{"formula": "ZrPtGe", "sg": "Pnma", "xc": "DFT-PBE", "net spin moment [μ_B/atom]": 0.00}
{"formula": "TlAu₃Se₂", "sg": "P-3m1", "xc": "DFT-HSE06", "net spin moment [μ_B/atom]": 0.00}
{"formula": "sulfur tetrafluoride", "sg": "I-43m", "xc": "r2SCAN+D4", "net spin moment [μ_B/atom]": 0.00}
{"formula": "K₄Mn₂SnAs₄", "sg": "I-42m", "xc": "r2SCAN+rVV10", "net spin moment [μ_B/atom]": 0.00}
{"formula": "Rb3Mg2Cl2F9", "sg": "I4/mmm", "xc": "r2SCAN+rVV10", "net spin moment [μ_B/atom]": 0.00}
{"formula": "Ag₂PdBr₆", "sg": "C2/m", "xc": "HSEsol", "net spin moment [μ_B/atom]": 0.00}
{"formula": "Tl4Cr8O23(O2)", "sg": "Cm", "xc": "r2SCAN+U", "net spin moment [μ_B/atom]": 0.00}
{"formula": "CsSnH₃", "sg": "R3m", "xc": "DFT-r2SCAN", "net spin moment [μ_B/atom]": 0.00}
{"formula": "NaAgC₂", "sg": "P4/mmm", "xc": "r2SCAN+rVV10", "net spin moment [μ_B/atom]": 0.00}
{"formula": "RbMnReCl7", "sg": "P3m1", "xc": "r2SCAN+U", "net spin moment [μ_B/atom]": 0.00}
{"formula": "Ca3Y4Te9", "sg": "R-3m", "xc": "DFT-r2SCAN", "net spin moment [μ_B/atom]": 0.00}
{"formula": "AgBe2C", "sg": "P-3m1", "xc": "DFT-r2SCAN", "net spin moment [μ_B/atom]": 0.00}
{"formula": "Ba₂(NH₂)₂S", "sg": "C2/m", "xc": "DFT-r2SCAN", "net spin moment [μ_B/atom]": 0.00}
{"formula": "SrCaPb", "sg": "F-43m", "xc": "DFT-HSE06", "net spin moment [μ_B/atom]": 0.00}
{"formula": "NaOsO3", "sg": "Pm-3m", "xc": "DFT-r2SCAN", "net spin moment [μ_B/atom]": 0.00}
{"formula": "SrEuAs₂", "sg": "P-62m", "xc": "r2SCAN+rVV10", "remark": "the magnetic order is undecided", "net spin moment [μ_B/atom]": 1.71}
{"formula": "Na₄NiPtP₄", "sg": "C2/m", "xc": "DFT-r2SCAN", "net spin moment [μ_B/atom]": 0.00}
{"formula": "Mg₂CoFeO₄", "sg": "Imma", "xc": "r2SCAN+U", "net spin moment [μ_B/atom]": 0.88}
{"formula": "La3LuO4Br4", "sg": "P4mm", "xc": "DFT-HSE06", "net spin moment [μ_B/atom]": 0.00}
{"formula": "TbPt₃Ge₄", "sg": "C2/m", "xc": "DFT-r2SCAN", "remark": "4f moments left out", "net spin moment [μ_B/atom]": 0.00}
{"formula": "CsNpO₄", "sg": "P4/mmm", "xc": "DFT-PBE", "net spin moment [μ_B/atom]": 0.00}
{"formula": "RbVCl₃", "sg": "Pm-3m", "xc": "r2SCAN+U", "net spin moment [μ_B/atom]": 0.00}
{"formula": "TiGeSi", "sg": "Cmcm", "xc": "DFT-PBE", "net spin moment [μ_B/atom]": 0.00}
{"formula": "Na₄NiO₄", "sg": "P-42₁c", "xc": "DFT-r2SCAN", "net spin moment [μ_B/atom]": 0.44}
{"formula": "platinum diselenide", "sg": "P2₁/c", "xc": "r2SCAN+D4", "net spin moment [μ_B/atom]": 0.00}
{"formula": "CaPt(CN)2", "sg": "Amm2", "xc": "DFT-r2SCAN", "net spin moment [μ_B/atom]": 0.00}
{"formula": "Hf2Pd2In", "sg": "P4/mbm", "xc": "DFT-r2SCAN", "net spin moment [μ_B/atom]": 0.00}
{"formula": "titanium(III) sulfide", "sg": "R-3", "xc": "DFT-r2SCAN", "remark": "the magnetic order is undecided", "net spin moment [μ_B/atom]": 0.12}
{"formula": "CePt₅Sb", "sg": "R-3", "xc": "DFT-PBE", "net spin moment [μ_B/atom]": 0.00}
{"formula": "Zn5TeSe4", "sg": "I-4m2", "xc": "DFT-r2SCAN", "net spin moment [μ_B/atom]": 0.00}
{"formula": "NH₅P₂", "sg": "C2/c", "xc": "r2SCAN+D4", "net spin moment [μ_B/atom]": 0.00}
{"formula": "ZrNi₂Si₂", "sg": "I4/mmm", "xc": "DFT-r2SCAN", "net spin moment [μ_B/atom]": 0.00}